CH2C adsorbed on Hf/N-terminated HfN(100); rev-vdW-DF2 (remark: the program warned about an electronic state); shortest bond from adsorbate C to surface Hf: 2.19 Å; shortest bond from adsorbate H to surface Hf: 2.10 Å; C-C bond length within the adsorbate: 1.33 Å; longest C-H bond length within the adsorbate: 1.17 Å
adsorption system of CF on hydroxylated HfO₂(1̄11) (monoclinic phase), 2.3 terminal and 2.3 bridging OH nm^-2, non-dissociative adsorption, θ = 0.76 nm⁻²; r2SCAN+rVV10 (remark: at best metastable, as a reacted form is lower in r2SCAN+rVV10); shortest bond from adsorbate C to surface Hf: 2.24 Å; shortest bond from adsorbate C to surface O: 1.36 Å; shortest hydrogen bond (O-H···F, from the surface's H to the acceptor): 2.02 Å; largest change in C-F bond length on adsorption: 0.080 Å